DFT results

WC run on WAg (space group Pmma) finished: density of states within about 0.2 eV of the Fermi level = 0.719 states/eV per atom, mean Fermi velocity = 4.326 10⁵ m/s
PBE+D3(BJ) run on CuPt-type GaAs0.5Sb0.5 (remark: doubtful) finished: density of states within about 0.2 eV of the Fermi level = 0.026 states/eV per atom
DFT-PBEsol run on HfTeS2, sheet (remark: doubtful) finished: density of states within about 0.2 eV of the Fermi level = 0.060 states/eV per atom
DFT-PBEsol run on SnPb4C3Ge2 (space group P3m1) finished: density of states within about 0.2 eV of the Fermi level = 0.412 states/eV per atom
DFT-PBEsol run on monoclinic TiO (remark: doubtful) finished: density of states within about 0.2 eV of the Fermi level = 0.392 states/eV per atom
DFT (r2SCAN) run on TaVN2 (space group P-6m2), +2% biaxial strain in the (0001) plane finished: density of states within about 0.2 eV of the Fermi level = 0.077 states/eV per atom, energy relative to the unstrained cell = 18.59 meV/atom, mean in-plane stress, positive in tension = 14.82 GPa
optB88-vdW run on ordered YTe0.5Se0.5 (space group R-3m) finished: density of states within about 0.2 eV of the Fermi level = 0.434 states/eV per atom
DFT-PBEsol run on NdYAu2Bi4 (space group P4mm) finished: density of states within about 0.2 eV of the Fermi level = 0.924 states/eV per atom, spin polarisation near the Fermi level = 45.66 %, largest spin moment on one atom = 3.100 μB
DFT-PBE run on ordered CdS0.5Te0.5 (space group Cm) finished: density of states within about 0.2 eV of the Fermi level = 0.177 states/eV per atom, mean Fermi velocity = 5.003 10⁵ m/s
DFT (r2SCAN) run on Cu (space group Fm-3m), -0.8% biaxial strain in the (001) plane finished: density of states within about 0.2 eV of the Fermi level = 0.290 states/eV per atom, mean Fermi velocity = 11.41 10⁵ m/s
DFT-PBEsol run on WPBi (space group Pmn21) finished: density of states within about 0.2 eV of the Fermi level = 0.557 states/eV per atom
DFT (LDA) run on Hg2GaAlO4 (space group P-3m1) finished: density of states within about 0.2 eV of the Fermi level = 0.467 states/eV per atom